Computed values

MoCl5/Ir(111), clean surface, not dissociated, surface concentration 0.98E14 cm-2; rev-vdW-DF2; shortest Mo_ads–Ir_surf bond distance: 2.50 angstrom